Computed values

crystal & symmetry & functional & result \\
\hline
CrBi3As & P4/nmm & r2SCAN+rVV10 & volume 26.3 Å³/atom \\
La2MgSnO6 & P21/c & r2SCAN meta-GGA & shear modulus 78 GPa; Young's modulus 198 GPa \\
ScOsO4 & P-421m & r2SCAN meta-GGA & density 7.26 g/cm³; energy above competing phases -18 meV/atom; cohesive energy 6.18 eV/atom \\
MnIr3 & Pm-3m & r2SCAN meta-GGA & bulk modulus 287 GPa \\
Y2PtO5 & Immm & r2SCAN meta-GGA & volume 13.2 Å³/atom \\
CrSBr & P-3m1 & r2SCAN+rVV10 fit to orders, Monte Carlo & ordering temperature by the fit to orders 315 K \\
ZrSnS4 & Imma & r2SCAN+rVV10 & volume 23.4 Å³/atom \\
FeSe & P2/c & r2SCAN+rVV10 & net moment 0.00 μB/atom \\